Computed values

Crystal; Case; Method; Remark; M_rms·V_cell for dopant scattering of electrons (q = 0.56 Å⁻¹, states 0.92 eV from Ec) [eV Å³]
β-Ga2O3 (C2/m) with Al on 1.67% of the Ga sites (6.3×10²⁰ cm⁻³); periodic array of neutral dopants, site beside 6 O, at the undoped r2SCAN lattice, site symmetry m, no spin-orbit coupling; TASK on r2SCAN geometries; "not checked against measurements; another form is close in energy, and other methods may prefer it"; 37